First-principles data

| formula | space group | case | theory | remark | ΔE_sub [eV] |
|---|---|---|---|---|---|
| Pt3Sn2 | Cmcm | Cd substituting for Sn (7-fold site), 1 in 12 | r²SCAN | - | 1.0 |
| Nb3Te2 | I4/mmm | P substituting for Te, 1 in 10 | rev-vdW-DF2 | - | -0.3 |
| tetragonal PdGa5 | I4/mcm, #140 | Ni-on-Pd substitution (Ni_Pd), 1-in-4 replacement | MS1 | doubtful: it includes the strain energy of another functional's geometry | 0.5 |
| trigonal Ca2Ag6Zn | P-3m1, #164 | Ni-on-Ag substitution (Ni_Ag), 1-in-18 replacement | r2SCAN+rVV10 | doubtful: it includes the strain energy of another functional's geometry | 0.5 |
| tetragonal YRe4Si2 | P42/mnm, #136 | Ge-on-Si substitution (Ge_Si), 1-in-8 replacement | PET-OMAD-S (machine-learned potential) | - | 0.8 |
| hexagonal WC | P-6m2 | Re substituting for W, 1 in 18 | r²SCAN | - | 0.1 |
| trigonal YPdTl | P31m, #157 | Au-on-Tl substitution (Au_Tl), 1-in-9 replacement | SOGGA | doubtful: it includes the strain energy of another functional's geometry | -0.2 |
| δ-Pd2Al3 | P-3m1 | Ti substituting for Pd, 1 in 18 | MACE-MPA-0 (machine-learned potential) | - | 2.4 |
| orthorhombic SrCu2O3 | Cmmm, #65 | Ta-on-Sr substitution (Ta_Sr), 1-in-6 replacement | r²SCAN | - | 1.3 |
| stannite-type Cu2HgSnSe4 | - | Si-on-Sn substitution (Si_Sn), 1-in-5 replacement | PET-OMat-S (machine-learned potential) | - | 0.0 |
| hexagonal dihafnium sulfide | P63/mmc, #194 | C-on-S substitution (C_S), 1-in-8 replacement | TM | doubtful: it includes the strain energy of another functional's geometry | 2.5 |
| kesterite Cu2ZnSnSe4 | I-4 | Sc substituting for Cu (site 1 of 2), 1 in 10 | HSE | doubtful: it includes the strain energy of another functional's geometry | -0.9 |